Simulation summary

We ran PBE+D3(BJ) on SnMoS4 in P21/m, #11 ((001) biaxial strain, ε = -1.5%) and found that its calculated E_g is 0.00 eV.